Computed values

reactant adduct in the vapor-phase protolysis step Al(CH3)(OH)2 + H2O → Al(OH)3 + CH4, total electron spin 0
functional: PBE0-D3(BJ)//ωB97X-D3(BJ)
remark: not checked against measurements
H_rel (298 K, separated reactants as zero): -78.2 kJ mol⁻¹